Calculated properties

Crystal & System & Theory & Remark & ⁷⁵As NQCC [MHz] & net spin within the atom's Voronoi cell [electrons] \\
\hline
rutile GeO2 & arsenic–arsenic complex (As_Ge–As_Ge), charge +1, spin 1/2, about C2v symmetry, nucleus: As with 6 O at 1.88 to 2.01 Å, part of the defect and with the most spin & PBEsol on HSE06 geometries & this charge is never the stable one & -25.8 & 0.232 \\